DFT results

According to rev-vdW-DF2, the NiSi(111) surface step SiCH3(a) → CH3(a) + Si(a) (Ni/Si-terminated face) has a C-Si distance in the transition state (breaking bond) of 2.24 Å, a magnitude of the transition state's imaginary frequency (rigid slab) of 240 cm-1, a net Bader charge on the adsorbate in the transition state of -0.38 e and a zero-point correction to the forward barrier of -0.04 eV. At the rev-vdW-DF2 level, the elementary step SiH3CH3* → CH3* + SiH3* on Si-terminated IrSi(011) (b < a < c setting) (remark: it probably has a faster way to split; further bonds break past the saddle) shows a C-Si distance in the transition state (breaking bond) of 2.38 Å, a magnitude of the transition state's imaginary frequency (rigid slab) of 261 cm-1, a net Bader charge on the adsorbate in the transition state of -0.12 e and a zero-point correction to the forward barrier of -0.06 eV. According to rev-vdW-DF2, SiH2CH2CHCH2* dissociation into CH2CHCH2* and SiH2* on the Co/Si-terminated CoSi2(110) surface (remark: the barrier may be too low, as DFT didn't follow the whole path; a much lower path may exist) has a C-Si distance in the transition state (breaking bond) of 2.60 Å, a magnitude of the transition state's imaginary frequency (rigid slab) of 85 cm-1, a net Bader charge on the adsorbate in the transition state of -0.26 e and a zero-point correction to the forward barrier of -0.07 eV. At the rev-vdW-DF2 level, the reaction SiI3CH2CHCH2* → CH2CHCH2* + SiI3* on Si-terminated MnP-type RhSi(011) (axes b < a < c) (remark: a reactant or product has no intact minimum) shows a C-Si distance in the transition state (breaking bond) of 2.43 Å, a magnitude of the transition state's imaginary frequency (rigid slab) of 204 cm-1, a net Bader charge on the adsorbate in the transition state of -0.82 e and a zero-point correction to the forward barrier of -0.05 eV. According to rev-vdW-DF2, Si(CH3)(OH)* → CH3* + SiOH* on W(110) has a C-Si distance in the transition state (breaking bond) of 2.20 Å, a magnitude of the transition state's imaginary frequency (rigid slab) of 193 cm-1, a net Bader charge on the adsorbate in the transition state of -0.37 e and a zero-point correction to the forward barrier of -0.05 eV. At the rev-vdW-DF2 level, the reaction SiCH3* + H* → CH4* + Si* on Si-terminated tetragonal MoSi2(112) precovered with 14.5 O per nm² (1.24 nm² cell) (remark: the layer has a lower arrangement that the search missed; the surface itself rearranges; the layer rearranges into a higher form than its reference, and a lower one may exist; may include a further rebuilding of the surface) shows a C-Si distance in the transition state (breaking bond) of 2.25 Å, a C-H distance in the transition state (forming bond) of 1.35 Å, a magnitude of the transition state's imaginary frequency (rigid slab) of 1177 cm-1, a net Bader charge on the adsorbate in the transition state of 0.16 e and a zero-point correction to the forward barrier of -0.12 eV. According to rev-vdW-DF2, SiHCH3* → CH3* + SiH* on Mo(110) has a C-Si distance in the transition state (breaking bond) of 2.20 Å, a magnitude of the transition state's imaginary frequency (rigid slab) of 289 cm-1, a net Bader charge on the adsorbate in the transition state of -0.46 e and a zero-point correction to the forward barrier of -0.04 eV. At the rev-vdW-DF2 level, the bond scission of adsorbed SiF2CH3 that gives CH3* and SiF2* on the Si-terminated (110) surface of Mo5Si3 shows a C-Si distance in the transition state (breaking bond) of 2.11 Å, a magnitude of the transition state's imaginary frequency (rigid slab) of 230 cm-1, a net Bader charge on the adsorbate in the transition state of -0.35 e and a zero-point correction to the forward barrier of -0.03 eV. At the rev-vdW-DF2 level, the reaction Si(CH3)2(OC(CF3)(CHC(CF3)(O)))* → Si(CH3)(OC(CF3)(CHC(CF3)(O)))* + CH3* on Ru(0001) shows a C-Si distance in the transition state (breaking bond) of 2.21 Å, a magnitude of the transition state's imaginary frequency (rigid slab) of 119 cm-1, a net Bader charge on the adsorbate in the transition state of -0.81 e and a zero-point correction to the forward barrier of -0.05 eV. According to rev-vdW-DF2, the reaction SiC* → C* + Si* on Ru/Si-terminated CsCl-type RuSi(110) has a C-Si distance in the transition state (breaking bond) of 2.15 Å, a magnitude of the transition state's imaginary frequency (rigid slab) of 89 cm-1, a net Bader charge on the adsorbate in the transition state of -1.43 e and a zero-point correction to the forward barrier of -0.03 eV. According to rev-vdW-DF2, the reaction SiHCH3* → CH3* + SiH* on Si-terminated PtSi(011) (axes b < a < c) (remark: a stray imaginary mode, so a lower structure may lie near) has a C-Si distance in the transition state (breaking bond) of 2.15 Å, a magnitude of the transition state's imaginary frequency (rigid slab) of 239 cm-1, a net Bader charge on the adsorbate in the transition state of 0.51 e and a zero-point correction to the forward barrier of -0.05 eV. At the rev-vdW-DF2 level, the fragmentation of adsorbed SiI2CH3 into CH3 and SiI2 adspecies on Si-terminated TiSi2(111), Strukturbericht C54 shows a C-Si distance in the transition state (breaking bond) of 2.30 Å, a magnitude of the transition state's imaginary frequency (rigid slab) of 225 cm-1, a net Bader charge on the adsorbate in the transition state of -0.61 e and a zero-point correction to the forward barrier of -0.04 eV. At the rev-vdW-DF2 level, the bond scission of adsorbed SiH3CH2CHCH2 that gives CH2CHCH2* and SiH3* on the Si-terminated (111) surface of NiSi2 shows a C-Si distance in the transition state (breaking bond) of 2.07 Å, a magnitude of the transition state's imaginary frequency (rigid slab) of 217 cm-1, a net Bader charge on the adsorbate in the transition state of -0.36 e and a zero-point correction to the forward barrier of -0.07 eV. At the rev-vdW-DF2 level, SiHCH3(ads) → CH3(ads) + SiH(ads) on Si-terminated t-WSi2(112) (remark: the surface itself rearranges) shows a C-Si distance in the transition state (breaking bond) of 2.10 Å, a magnitude of the transition state's imaginary frequency (rigid slab) of 151 cm-1, a net Bader charge on the adsorbate in the transition state of -0.17 e and a zero-point correction to the forward barrier of -0.05 eV. At the rev-vdW-DF2 level, the reaction SiCH3* → CH3* + Si* on Ni(111) shows a C-Si distance in the transition state (breaking bond) of 2.34 Å, a magnitude of the transition state's imaginary frequency (rigid slab) of 209 cm-1, a net Bader charge on the adsorbate in the transition state of 0.38 e and a zero-point correction to the forward barrier of -0.07 eV. At the rev-vdW-DF2 level, the CoSi(100) surface step SiCH3(a) → CH3(a) + Si(a) (Co/Si-terminated face) shows a C-Si distance in the transition state (breaking bond) of 2.40 Å, a magnitude of the transition state's imaginary frequency (rigid slab) of 254 cm-1, a net Bader charge on the adsorbate in the transition state of 0.06 e and a zero-point correction to the forward barrier of -0.05 eV. According to rev-vdW-DF2, SiClCH3(ads) → CH3(ads) + SiCl(ads) on ZrSi2(021) (Si termination, axis order c < a < b) has a C-Si distance in the transition state (breaking bond) of 2.25 Å, a magnitude of the transition state's imaginary frequency (rigid slab) of 211 cm-1, a net Bader charge on the adsorbate in the transition state of -0.54 e and a zero-point correction to the forward barrier of -0.04 eV. At the rev-vdW-DF2 level, dissociation of adsorbed SiC into adsorbed C and Si atoms on the Al/Sc-terminated Al3Sc(111) surface shows a C-Si distance in the transition state (breaking bond) of 2.06 Å, a magnitude of the transition state's imaginary frequency (rigid slab) of 160 cm-1 and a zero-point correction to the forward barrier of -0.02 eV. At the rev-vdW-DF2 level, SiHCH3* → CH3* + SiH* on Cu(111) shows a C-Si distance in the transition state (breaking bond) of 2.79 Å, a magnitude of the transition state's imaginary frequency (rigid slab) of 107 cm-1, a net Bader charge on the adsorbate in the transition state of 0.13 e and a zero-point correction to the forward barrier of -0.04 eV.